DFT results

compound & symmetry & case & functional & remark & computed band gap [eV] \\
\hline
Cd₂PbSeTe₂ & Cm & - & HSE12s & - & 1.90 \\
Al₅Cu & Pmmm & (110) surface plane, 9.0-Å-thick slab & HSE06 & - & 0.00 \\
Ir₂BaB₂ & I4/mmm & (101) surface plane, 3.7-Å-thick slab & HSE06 & - & 0.00 \\
TiRhPtZn & I-4m2 & (100) surface, 4.0 Å film & r2SCAN+SOC & - & 0.00 \\
NbCrB8 & C2/m & - & AM05 & - & 0.00 \\
W6Ag & - & (110) film, about 8 Å thick ({521} on the underlying cubic axes) & HSE06 & - & 0.00 \\
Hf6AgSb2 & P-62m & (10-10) surface, 13.3 Å film & r2SCAN & - & 0.00 \\
ScPdCu & Cmcm & - & HSE06 & - & 0.00 \\
MnMg₂Se₃ & Imm2 & (100) surface plane, 6.3-Å-thick slab & HSE12 & not the ground state & 3.30 \\
Sr6SeTe5 & C2/m & (010) surface, 20.8 Å film & EV93 & - & 1.82 \\
ZnPdY & P6̄2m & (101̄0) surface plane, 12.5-Å-thick slab & r2SCAN & - & 0.00 \\
Co₂La & P6/mmm & - & PBEsol & - & 0.00 \\